Computed values

reactant complex (RC) of the protolysis SiHCl(OH)₂(g) + H₂O(g) → SiH(OH)₃(g) + HCl(g), singlet state by ωB97X-D3(BJ) -> distance between the Si and Cl atoms whose bond is broken in the reaction 2.05 Å, MBO of the Si–Cl bond that breaks in the reaction 1.14, distance between the H and O atoms whose bond is broken in the reaction 0.97 Å, MBO of the H–O bond that breaks in the reaction 0.98, Si–O distance (bond formed in the reaction) 3.42 Å, bond order (Mayer) of the Si–O bond formed on going from reactants to products 0.02
TS for the abstraction SiCl(CH₃)₃ + CH₃ → Si(CH₃)₃ + CH₃Cl in the gas phase, along the doublet reaction coordinate by ωB97X-D3(BJ) -> distance between the Si and Cl atoms of the bond being broken 2.58 Å, Mayer bond order of the scissile silicon–chlorine bond 0.53, forming C–Cl bond length 1.92 Å, Mayer's bond order for the nascent carbon-chlorine bond 0.70